Simulation summary

formula & space group & method & mean distance from the Cd site to its 5 nearest neighbours [Å] \\
\hline
CdSiO3 & C2/m & PBE+D3(BJ) & 2.269 \\